Simulation summary

B2GP-PLYP-D3(BJ)//ωB97X-D3(BJ) predicts that the gas-phase dissociative electron attachment e⁻ + ZrCl3(NMe2) → ZrCl2(NMe2) + Cl⁻ (remark: not checked against measurements) has a thermochemical threshold E_th(0 K) of 1.55 eV.
ωB97M-V//ωB97X-D3(BJ) predicts that the gas-phase dissociation MnO2F⁺ (rearranged) → MnOF⁺ + O (remark: not checked against measurements; unsure, as CCSD(T) disagrees; spin-contaminated) has a dissociation energy at 0 K of 4.27 eV.